1T-LiTiSe2 (space group P-3m1, No. 164) was studied in r2SCAN+rVV10, where its average volume per atom equals 18 Å^3/atom.